When super-Cmcm indium antimonide (uniaxial strain ∥ [100]: +1.2%) is calculated with HSE06, the DOS within ~0.4 eV of EF is 0.304 states/eV per atom.
We ran LDA on ordered RuAl0.25Ga0.75 in Im-3m, No. 229 and found that its DOS within ~0.4 eV of EF is 0.783 states/eV per atom, its G_Hill is 110.5 GPa, its Young's modulus (Voigt–Reuss–Hill average) is 288.2 GPa, its ω_max(Γ) of the simulation cell is 332.6 cm⁻¹, its formation energy referenced to the Pm-3m phases of RuAl and RuGa is -3.708 meV/atom and its polycrystalline Poisson's ratio ν (Hill average) is 0.304.
We ran optB88-vdW on Sn2Sr in Pnma, No. 62 and found that its DOS within ~0.4 eV of EF is 0.309 states/eV per atom.
When Zr2Hf4Mg3N3 in P-1, No. 2 is calculated with LDA, the DOS within ~0.4 eV of EF is 0.579 states/eV per atom.